Simulation summary

When Hf3GeO [Cmcm, orthorhombic] (+2.4% uniaxial strain parallel to [100]) is calculated with r²SCAN, the D(E) averaged from about 0.2 eV below to about 0.2 eV above E_F is 0.303 states/eV per atom, the strain energy E_s is 4.932 meV per atom and the longitudinal stress in uniaxial tension (+) or compression (−) is 4.093 GPa. We ran BEEF-vdW on CuPd2CaSrGe3 [P1, triclinic] and found that its D(E) averaged from about 0.4 eV below to about 0.4 eV above E_F is 0.541 states/eV per atom. We ran GGA-PBEsol on the molybdenum tungsten silicide Mo3W3Si2 [R32, rhombohedral] ((0001) biaxial strain, ε = +2%) and found that its V/N is 14.9 Å3/atom. We ran HSEsol on the potassium manganese iodide K2MnI6 [Fm-3m, cubic] and found that its net magnetic moment μ is 0.34 μB per atom. When Co3Ni3Cu2 intermetallic [Pmn21, orthorhombic] is calculated with BEEF-vdW, the calculated E_g is 0.00 eV. When the sodium calcium iridium hydride NaCaIrH6 [P4/nmm, tetragonal] is calculated with HSEsol (remark: doubtful: it includes the strain energy of another functional's geometry), the ΔE relative to the F-43m configuration is 6.874 meV per atom. When Sr2Ge3Se8 [C2/m, monoclinic] is calculated with HSE06, the calculated direct band gap is 0.615 eV. When the yttrium gallium hydride YGaH6 [Fm-3m, cubic] is calculated with HSE06+BSE, the binding energy E_bind of the lowest momentum-direct exciton is 0.836 eV, the lowest optically allowed excitonic transition energy is 3.203 eV and the 589 nm refractive index with excitonic contributions included is 2.389.